- Cl3 Eu3 Li1 O4 Si1 [Pmna]: r²SCAN total magnetic moment per atom 1.75 μB/atom
- Mg1 O6 Pu1 Sr2 [P2₁/c]: r2SCAN+U total magnetic moment per atom 0.20 μB/atom
- Cl12 Np2 Tl5 [P1]: r2SCAN+U total magnetic moment per atom 0.37 μB/atom
- Ti3CrIr2 [P4/mmm]: r²SCAN total magnetic moment per atom 0.06 μB/atom